{"compound": "TiN(111) with NH adsorbed at 100% of the lattice positions that the next N atoms would occupy", "system": "C atom (in C8H24N4Ta; bonded to 3 H and N; one of 8 alike) of the adsorbed product of the step N-H* + Ta(NMe2)5 → N-Ta(NMe2)4* + HNMe2, adsorbed at an areal density of 1.08/nm²", "method": "r2SCAN on r2SCAN+rVV10 geometries", "remark": "an idealized termination; the product may have lower forms; the hole is probably overscreened in this small cell", "Bader charge of C with the core hole (hole charge included) [e]": -0.76, "number of electrons gained by the adsorbate on core-hole formation from Bader analysis, which overestimates the charge transfer": 0.50}
{"compound": "clean monoclinic ZrO2(-111) surface", "system": "C atom (bonded to 2 C and 2 Co) of intact adsorbed dicobalt hexacarbonyl tert-butylacetylene, adsorbed at an areal density of 0.75/nm²", "method": "r2SCAN on r2SCAN+rVV10 geometries", "remark": "at best metastable, as a reacted form is lower; less sure, as electrons probably drifted into a level that the hole pulls down", "Bader charge of C with the core hole (hole charge included) [e]": -1.19, "number of electrons gained by the adsorbate on core-hole formation from Bader analysis, which overestimates the charge transfer": 0.15}
{"compound": "monoclinic HfO2 with a fluorinated (001) face carrying bridging fluorine at an areal density of 7.6 nm⁻²", "system": "C atom (bonded to H and 2 C; one of 3 alike) of intact adsorbed pyridine, adsorbed at an areal density of 0.95/nm²", "method": "r2SCAN on r2SCAN+rVV10 geometries", "remark": "one of several forms of this termination; the surface is metastable, as it has a lower form", "ground-state Bader charge of C [e]": 0.07, "Bader charge of C with the core hole (hole charge included) [e]": -1.22, "number of electrons gained by the adsorbate on core-hole formation from Bader analysis, which overestimates the charge transfer": 0.10, "range (max − min) of C 1s shifts over like atoms in the initial-state approximation [eV]": 0.33}
{"compound": "α-cristobalite SiO2(101) surface with 4.9 single silanol groups per nm²", "system": "C atom (in C9H22O4V; bonded to 3 H and C; one of 6 alike) of the adsorbed product of the step O-H* + VO(OiPr)3 → O-V(OH)(OiPr)3*, adsorbed at an areal density of 0.61/nm²", "method": "r2SCAN on r2SCAN+rVV10 geometries", "remark": "the product may have lower forms", "ground-state Bader charge of C [e]": 0.03, "Bader charge of C with the core hole (hole charge included) [e]": -1.12, "number of electrons gained by the adsorbate on core-hole formation from Bader analysis, which overestimates the charge transfer": 0.07, "range (max − min) of C 1s shifts over like atoms in the initial-state approximation [eV]": 0.44}
{"compound": "clean C54-TiSi2(001)", "system": "C atom (bonded to 3 H and N; one of 6 alike) of intact adsorbed ZrCp(NMe2)3, adsorbed at an areal density of 0.64/nm²", "method": "r2SCAN on r2SCAN+rVV10 geometries", "remark": "the thin slab distorts; the surface is metastable, as it has a lower form; at best metastable, as a reacted form is lower", "ground-state Bader charge of C [e]": 0.29, "Bader charge of C with the core hole (hole charge included) [e]": -0.83, "number of electrons gained by the adsorbate on core-hole formation from Bader analysis, which overestimates the charge transfer": 0.53, "range (max − min) of C 1s shifts over like atoms in the initial-state approximation [eV]": 0.10}
{"compound": "4H-silicon carbide", "space_group": "P6_3mc", "system": "As replacing Si adjacent to B replacing Si, 4H polytype, charge 0, on the Si site with 4 C at 1.88 to 1.89 Å and the Si site with 4 C at 1.89 to 1.90 Å, atom: C with 1 B at 1.77 Å, 2 Si at 1.90 to 1.91 Å and 1 As at 1.93 Å, 1.8 Å from the defect", "method": "r2SCAN", "ground-state Bader charge of C [e]": -2.07, "shift in the QTAIM atomic charge of C from its value in the defect-free crystal [e]": 0.66}
{"compound": "buckled-dimer Si0.5Ge0.5(100)p(2×2) surface without adsorbates", "system": "C atom (bonded to 2 H, O and C) of intact adsorbed EtOH, adsorbed at an areal density of 0.82/nm²", "method": "r2SCAN on r2SCAN+rVV10 geometries", "remark": "one random arrangement of the alloy; less sure, as electrons probably drifted into a level that the hole pulls down", "Bader charge of C with the core hole (hole charge included) [e]": -0.67, "number of electrons gained by the adsorbate on core-hole formation from Bader analysis, which overestimates the charge transfer": 0.25}
{"compound": "bare Ru(0001)", "system": "C atom (bonded to 3 H and Si; one of 2 alike) of intact adsorbed SiMe2Cl2, coverage 0.99 per nm²", "method": "r2SCAN on r2SCAN+rVV10 geometries", "remark": "at best metastable, as a reacted form is lower; the hole is probably overscreened in this small cell", "Bader charge of C with the core hole (hole charge included) [e]": -1.47, "number of electrons gained by the adsorbate on core-hole formation from Bader analysis, which overestimates the charge transfer": 0.42}